DFT results

cubic metallic silver [Fm-3m, #225], H_{i} diffusion, highest saddle point along the three-dimensional migration path, H with 3 Ag in its first coordination shell | DFT-r2SCAN | shortest H-Ag distance 1.81 Å | distance of H from the nearest ideal Ag site 1.68 Å | length of H's hop 1.78 Å